Computed values

DFT-HSE06 predicts that PdGe<sub>12</sub>Si<sub>16</sub>P<sub>3</sub> (space group P1, triclinic) has a largest magnitude of the magnetisation integrated over one Pd-centred atomic sphere of 0.13 Bohr magnetons.